K2CsBr3 (space group P-3m1, No. 164) was studied in PBEsol, where its C13 equals 11.45 GPa, its C33 equals 20.57 GPa, its C44 equals 11.31 GPa, its Poisson's ratio (Hill) equals 0.285, its longitudinal sound velocity vl (polycrystalline) equals 2.704 km/s and its transverse acoustic velocity vT in polycrystalline form equals 1.483 km/s.

Within HSE06, GaVO4 (space group Fd-3m) is found to have a C13 of 186.5 GPa, a C33 of 220.5 GPa, a C44 of 103.6 GPa and a Poisson's ratio (Hill) of 0.380.

BaSr3Te4 (space group P4/mmm) was studied in rev-vdW-DF2, where its C13 equals 9.90 GPa, its C33 equals 87.73 GPa, its C44 equals 15.45 GPa, its Poisson's ratio (Hill) equals 0.239, its longitudinal sound velocity vl (polycrystalline) equals 3.671 km/s and its transverse acoustic velocity vT in polycrystalline form equals 2.149 km/s.

Within HISS, TaGeSe2 (space group P-6m2) is found to have a C13 of 24.77 GPa, a C33 of 193.1 GPa, a C44 of 14.23 GPa and a Poisson's ratio (Hill) of 0.292.

Mn5SbTe2 (space group I4/mmm, No. 139) was studied in r²SCAN+rVV10 (remark: doubtful: it relaxed to a cell whose proportions differ from the given one's by over 8%), where its C13 equals 12.46 GPa, its C33 equals 37.78 GPa, its C44 equals 18.47 GPa, its largest atomic spin magnetic moment equals 4.001 μ_B and its Poisson's ratio (Hill) equals 0.123.

Within PBEsol, AgRbTe (space group P63/mmc, No. 194) is found to have a C13 of 10.77 GPa, a C33 of 27.02 GPa, a C44 of 11.68 GPa, a Poisson's ratio (Hill) of 0.257, a longitudinal sound velocity vl (polycrystalline) of 2.994 km/s and a transverse acoustic velocity vT in polycrystalline form of 1.714 km/s.

HgAcO6I (space group P312, No. 149) was studied in PBEsol, where its C13 equals 77.30 GPa, its C33 equals 120.8 GPa, its C44 equals 43.84 GPa, its Poisson's ratio (Hill) equals 0.367, its longitudinal sound velocity vl (polycrystalline) equals 4.443 km/s and its transverse acoustic velocity vT in polycrystalline form equals 2.037 km/s.

Within LDA, InCdPSe (space group R3m, No. 160) is found to have a C13 of 42.64 GPa, a C33 of 113.7 GPa, a C44 of 20.71 GPa, a Poisson's ratio (Hill) of 0.333, a longitudinal sound velocity vl (polycrystalline) of 4.241 km/s and a transverse acoustic velocity vT in polycrystalline form of 2.124 km/s.